orthorhombic copper(I) dicyanamide (#63) was studied in HSE06+D3(BJ), where its computed lowest direct band-gap energy E_dir equals 3.946 eV.